the reaction SiH2N(CH3)2* → SiHN(CH3)2* + H* on Si-terminated TiSi(210) (axes b < c < a); harmonic transition-state theory on r²SCAN+rVV10//rev-vdW-DF2 (remark: the same calculation in rev-vdW-DF2 missed its lab check on barriers); log10 k_fwd (s⁻¹) at 200 °C: 10.2; log10 k_fwd (s⁻¹) at 300 °C: 10.7; log10 k_fwd (s⁻¹) at 400 °C: 11.1; 300 °C reverse rate constant per site at unit coverages, log10(k/s⁻¹): 11.6
clean Si0.25Ge0.75(001)-2×1, band of the symmetric Si-H stretch of SiH3 bonded to Si (one mode per cell) at the reacting site after the step SiH4(g) → SiH3* + H* (at the two atoms of one dimer (bare Si and bare Si)), cell area 2.5 nm²; GGA-PBEsol (remark: not checked against measurements; the product may have lower forms; rough, from few k-points); IR intensity per cell summed over both in-plane directions: 65 km/mol
the reaction CoH(PF3)3* → CoH(PF3)2* + PF3* on Si-terminated CoSi2(111); rev-vdW-DF2 (remark: this method missed its lab check); activation energy from the adsorbed reactant: 0.84 eV
a free-standing (111) film of 5 cation layers cut from polar orthorhombic (Pca21) HfO2, polar axis c, with 1 HCl taken up on each face per 45 Å² cell; one-shot HSE06 on r²SCAN+rVV10 orbitals and geometries (remark: not checked against measurements); bulk energy of the parent phase with respect to monoclinic P21/c bulk: 71.9 meV per cation
periodic anatase TiO₂/GeO₂ (001) heterostructure, period of 3 + 1 cation planes, relaxed to zero stress, P4̄m2 symmetry, axes a ≤ b referred to the ideal anatase cell; GGA-PBEsol (remark: not checked against measurements); a-axis length: 3.731 Å; b: 3.731 Å; lattice parameter c: 9.656 Å; V/f.u.: 33.60 Å³
the gas-phase reaction SeH(OMe) → SeH2 + HCHO; ωB97M(2)//ωB97M-V (remark: not checked against measurements); single-step enthalpy barrier at 298 K: 266.5 kJ mol⁻¹
gas-phase reaction RuCp2 + Si(OH)4 → Ru(OSi(OH)3)Cp + CpH, second reactant: a molecular model of a silanol, in a model with no Si-H; surface modeled: silica; transition-state theory with Eckart tunneling on ωB97M-V//ωB97X-D3(BJ) (remark: not checked against measurements); common logarithm of the high-pressure limiting rate coefficient in cm³ molecule⁻¹ s⁻¹ at 100 °C: -41.3; common logarithm of the high-pressure limiting rate coefficient in cm³ molecule⁻¹ s⁻¹ at 200 °C: -35.7; common logarithm of the high-pressure limiting rate coefficient in cm³ molecule⁻¹ s⁻¹ at 300 °C: -31.9; common logarithm of the high-pressure limiting rate coefficient in cm³ molecule⁻¹ s⁻¹ at 400 °C: -29.3
a-SiO₂ with an OH site density of 4.1 sites/nm², reaction O-H* + HfCl4 → O-HfCl3* + HCl at a full inhibitor layer of butylphosphonic acid (bound by BuPO3H2 + OH* → PC4H10O3* + H2O; 3.4 per nm²), 1.45 nm² supercell; ωB97M-V//r²SCAN+rVV10 (remark: not checked against measurements; one patch of a glass that a learned potential made; the separated products may be too high; the slab has a lower form); ΔEr for non-interacting reactants going to non-interacting products: -0.43 eV
decomposition of surface-bound CN into carbon and N adatoms on Ru(101̄1); harmonic transition-state theory on r²SCAN+rVV10//rev-vdW-DF2 (remark: the same calculation in rev-vdW-DF2 missed its lab check on barriers); log10 k_fwd (s⁻¹) at 200 °C: 0.6; log10 k_fwd (s⁻¹) at 300 °C: 2.8; log10 k_fwd (s⁻¹) at 400 °C: 4.4; 300 °C reverse rate constant per site at unit coverages, log10(k/s⁻¹): -6.6
reduced-density amorphous InGaZnO₄ (ρ = 4.75 g cm⁻³), Zn atom (bonded to 4 O at 1.89 to 2.04 Å), quenched, defect-free, sample ID 4; r²SCAN with semicore states (remark: such values missed their lab check; a learned potential made the glass); QCC C_Q for Zn-67: 23.4 MHz
solid Ti(C5Me5)(C3H3N2)Cl2 (C3H3N2 has SMILES c1cn[n-]c1), molecular crystal, SG P21/c, 4 f.u./primitive cell; PBE0-D4//rev-vdW-DF2 (remark: the same calculation in rev-vdW-DF2 missed its lab check on differences between like compounds); electronic sublimation energy (no vibrational corrections): 112.9 kJ mol⁻¹; approximate solid-to-gas enthalpy change at 298 K (static energy change − 2RT): 107.9 kJ mol⁻¹; D4 dispersion contribution to the static sublimation energy: 110.7 kJ mol⁻¹
hydroxylated (111)-oriented slab of bixbyite In₂O₃ with 3.4 bridged OH groups per nm², Hf atom (in C9H24HfN3; bonded to 3 N, and to 2 O of the surface) of the adsorbed product of the step O-H* + Hf(NEtMe)4 → O-Hf(NEtMe)3* + HNEtMe, adsorbed at an areal density of 0.56/nm²; PBEsol ΔSCF on r²SCAN+rVV10 geometries (remark: not checked against measurements; the product may have lower forms; less sure for a transition metal in a compound); hafnium 4f7/2 photoemission binding-energy shift ΔEb, referenced to Hf bound to 4 N in tetrakis(ethylmethylamino)hafnium gas: -0.67 eV
NH2CH2CH2N adsorbed on Al/Ni-terminated NiAl(110); RPBE//rev-vdW-DF2 (remark: the same calculation in rev-vdW-DF2 missed its lab check); formation energy E_f with respect to gaseous NH₃, CH₄ and H₂: 2.79 eV
a free-standing (110) film of 10 cation layers cut from rock salt (Fm-3m) ZnO, bare; r²SCAN+rVV10 (remark: not checked against measurements); average Bader charge on the cations of cation plane 1, counting inwards from the surface (mean of the two sides): 1.23 e; average Bader charge on the cations of cation plane 2, counting inwards from the surface (mean of the two sides): 1.30 e; average Bader charge on the cations of cation plane 3, counting inwards from the surface (mean of the two sides): 1.32 e; average Bader charge on the cations of cation plane 4, counting inwards from the surface (mean of the two sides): 1.32 e; average Bader charge on the cations of cation plane 5, counting inwards from the surface (mean of the two sides): 1.32 e
wurtzite CoO(0001) with 5.7 bridging OH per nm² (a model of native cobalt oxide), reaction Ru(EtCp)2 → C14H17Ru* + H* (by C-H scission; Ru(EtCp)2 = bis(ethylcyclopentadienyl)ruthenium) at a full inhibitor layer of aniline (bound by aniline + OH* → C6H6N* + H2O; 3.6 per nm²), A = 1.40 nm², P = 10 Pa; transition-state theory on r²SCAN+rVV10 (remark: not checked against measurements; an unconfirmed saddle; with estimated vibrations); activation energy of the reaction from the adsorbed state, from the local Arrhenius slope at 250 °C: 1.55 eV; base-10 logarithm of the Arrhenius A factor for reaction from the adsorbed precursor state in s⁻¹ at 250 °C: 13.2; log10(k/s⁻¹) from the adsorbed state at 250 °C: -1.8; log10 of the one-way (forward) rate per site in s⁻¹ at 250 °C, with no reverse reaction: -9.7
Al₃Sc (space group Pm3̄m), Al-site Si (Si_{Al}); PBEsol on r²SCAN geometries (remark: not checked against measurements); defect formation energy of dissolved Si, chemical potentials fixed by bulk Si and bulk Al: 0.17 eV